First-principles data

Within GGA-PBEsol, W on Mo's site in Mo3Si (Pm-3n) (remark: not checked against measurements) is found to have a formation energy relative to the most stable W site in the extreme Mo-rich limit, where a native defect has zero formation energy of 0.37 eV, a formation energy relative to the most stable W site in the extreme Si-rich limit, where a native defect has zero formation energy of 0.00 eV and a formation energy above that of the most favorable W site, for chemical potentials at the middle of their allowed range of 0.00 eV.